Simulation summary

Cd$_{4}$HgSSe$_{4}$(100) surface (No. 44) (4.3 Å thick film) was studied in HISS (remark: doubtful: it includes the strain energy of another functional's geometry), where its surface energy equals 0.27 J/m². Within HSE06, Co on the Cu site in Ni$_{2}$CuIn$_{2}$ (No. 164) (1/6 substitution) is found to have a density of states within about 0.4 eV of the Fermi level of 0.385 states/eV per atom, a spin polarisation near the Fermi level of -7.59 % and a largest spin moment on one atom of 2.151 μB.